Ga₄N₂PAs [P3m1, no. 156], ordered P3m1 structure with 30% unlike-atom pairs | optB88-vdW (remark: doubtful: it includes the strain energy of another functional's geometry) | energy relative to the P3m1 order with 40% unlike pairs: -8.921 meV/atom
TiTa₂SiC₄ [P3m1, no. 156], ordered P3m1 structure with 20% unlike-atom pairs | HSEsol (remark: doubtful: it includes the strain energy of another functional's geometry) | energy relative to the P3m1 order with 40% unlike pairs: -13.88 meV/atom